Simulation summary

compound	space group	case	functional	remark	BEEF-vdW decomposition energy ΔE_d (compound minus competing-phase mixture) [meV/atom]
rhombohedral Y₆Zr₃N₈F₂	R-3m	compare: mixture	BEEF-vdW against the same mixture relaxed again	-	23
ReB3	P-6m2	compare: mixture	BEEF-vdW against the same mixture	-	31
tetragonal Ti₂TaCN₂	I4/mmm	compare: mixture	BEEF-vdW against the same mixture relaxed again	-	39
orthorhombic CuHgTeI	Pmma	compare: mixture	BEEF-vdW against the same mixture relaxed again	relaxed again to a c axis 7% longer than its try's	-5
cubic Tb₄Ga₁₃	Im-3m	compare: mixture	BEEF-vdW against the same mixture relaxed again	-	30
rhombohedral Nd₁₂ScMg₄₅	R3m	compare: mixture	BEEF-vdW against the same mixture	-	31
Sc3Zr7W2N12	C2/m	compare: mixture	BEEF-vdW against the same mixture relaxed again	-	64
CaY2Ir2GeSi2	Cmcm	compare: mixture	BEEF-vdW against the same mixture relaxed again	-	38
rhombohedral AuInO₂	R-3m	compare: mixture	BEEF-vdW against the same mixture relaxed again	-	-2
orthorhombic Ba₃MgAu₄	Cmcm	compare: mixture	BEEF-vdW against the same mixture relaxed again	-	13
hexagonal SrBe₄SnO₇	P6₃mc	compare: mixture	BEEF-vdW against the same mixture relaxed again	-	-28
orthorhombic Mg₄SnAs₄	Pnma	compare: mixture	BEEF-vdW against the same mixture relaxed again	-	55